DFT results

ZnNi₂WO₆ (R3, rhombohedral) by r2SCAN+U → electron mass m* in the basal (ab) plane 3.7 m0, electron effective mass along the c axis 12 m0
Ba₅Pu₂O₁₂ (P-1, triclinic) by r²SCAN → m_e* at 14° from the (010) plane normal 37 m0, effective electron mass at 13° to the a direction 45 m0
Cs4RbK3H8 (R-3m) by r2SCAN+rVV10 → electron mass m* in the basal (ab) plane 0.47 m0, electron effective mass along the c axis 0.68 m0
C₁₁H₁₂ClN (P2₁, monoclinic) by r2SCAN+rVV10 → electron m* (∥ a) 1.7 m0
Na₂ScPuTe₄ (P2/m, monoclinic) by r2SCAN+rVV10 → electron effective mass along the b axis 4.7 m0, electron m* (∥ a) 8.5 m0
Ca₄SbNSe (Cmcm, orthorhombic) by r2SCAN+rVV10 → electron effective mass along the c axis 0.28 m0, electron m* (∥ a) 0.29 m0, electron effective mass along the b axis 1.0 m0
Sr₃Fe₂N₄ (Pnna, orthorhombic) by r²SCAN → electron effective mass along the b axis 9.7 m0, electron m* (∥ a) 14 m0, electron effective mass along the c axis 25 m0
Cs₂ThBr₆ (P-3m1, trigonal) by r2SCAN+rVV10 → electron effective mass along the c axis 36 m0